DFT results

Task: estimate the DFT (r2SCAN) result for SmCuAl [P-62m].
Answer: volume 19.8 Å³ per atom

Q: What does DFT (r2SCAN) give for orthorhombic TmRuZn [Imma]?
A: The shear modulus is 44 GPa and the Young's modulus is 119 GPa.

Q: What does DFT (r2SCAN) give for Cs2AgVS4 [Fddd]?
A: The density is 3.63 g/cm³, the energy above competing phases is -44 meV/atom and the cohesive energy is 3.75 eV/atom.

Task: estimate the DFT (r2SCAN) result for orthorhombic LiAlZrO<sub>4</sub> [Imma].
Answer: bulk modulus 129 GPa

Task: estimate the DFT (r2SCAN) result for triclinic Zr<sub>7</sub>IrO<sub>16</sub> [P1].
Answer: bulk modulus 136 GPa

Q: What does DFT (r2SCAN) give for Ni4Si [I4/m]?
A: The shear modulus is 71 GPa and the Young's modulus is 193 GPa.

Task: estimate the DFT (r2SCAN) result for monoclinic SrLaN<sub>4</sub> [C2].
Answer: shear modulus 40 GPa and Young's modulus 104 GPa

Task: estimate the r²SCAN+rVV10 result for neutral Va<sub>Se</sub> in cubic RhAsSe [P2<sub>1</sub>3] (selenium chemical potential at its upper limit).
Answer: defect formation energy 3.81 eV

Q: What does r²SCAN+rVV10 give for the (0001) surface of TaSe2 [P-6m2]?
A: The surface energy is 0.19 J/m².

Task: estimate the r²SCAN, averaged at 300 K, over all directions result for orthorhombic InGa<sub>2</sub>N<sub>3</sub> [Cmc2<sub>1</sub>].
Answer: mean hole mass 1.52 mₑ

Q: What does DFT (r2SCAN) give for rhombohedral CaZrP<sub>2</sub> [R-3m]?
A: The elongation of the equilibrium shape is 1.05, the flatness of the equilibrium shape is 1, the share of the equilibrium shape on its main form of face is 100 %, the mean surface energy of the equilibrium shape is 0.70 J/m², the formation energy of a 5 nm particle is -1.343 eV per atom and the sphericity of the equilibrium shape is 0.81.

Task: estimate the DFT (r2SCAN) result for the (114) facet of tetragonal ZrTiZn<sub>2</sub> [P4/mmm].
Answer: work function 3.94 eV